[r2SCAN+rVV10] NF3 adsorbed on Si(100)-(2×1), with one F on each dimer atom, coverage 0.85 per nm², intact (remark: at best metastable, as a reacted form is lower in r2SCAN+rVV10): shortest nonbonded distance from adsorbate N to surface F = 2.84 Å, largest change in F-N bond length on adsorption = 0.042 Å